LiMg2Ga [Fm-3m, cubic] | PBEsol | resistivity at 300 K of a square wire 8 nm wide 50.9 μΩ cm